1. RbPrO2 (R-3m, rhombohedral): DFT-r2SCAN volume 18.8 Å³ per atom
2. Pb7Bi2 (P-31m, trigonal): DFT-r2SCAN density 10.98 g/cm³, mean distance to the nearest neighbour 3.477 Å, lattice constant a 6.207 Å, lattice constant c 8.470 Å, mean distance from the Pb site to its 12 nearest neighbours 3.545 Å
3. antiferrodistortive SrTiO3, (001) biaxial strain, ε = -1%: rigid-ion Morse (force field) (remark: doubtful) energy relative to the unstrained cell 1.990 meV/atom, mean in-plane stress, positive in tension -2.683 GPa
4. TlInCdGeS4 (I222): DFT-PBEsol volume 23.6 Å³ per atom
5. YScAu2Si2 (P3m1, trigonal): PET-MAD-S 1.6 (machine-learned potential) volume 19.1 Å³ per atom
6. HfFe4Ag (F-43m, cubic): DFT-HSE06 bulk modulus 124 GPa
7. Ti4SeTe7 (P3m1, trigonal): DFT (LDA) calculated band gap 0.00 eV
8. MoMn2AlB4 (Pmmm, orthorhombic): DFT-PBEsol volume 9.0 Å³ per atom